Calculated properties

[r²SCAN] Mg2MnRh5B2 [P4/mbm]: magnetic moment = 0.00 μB/atom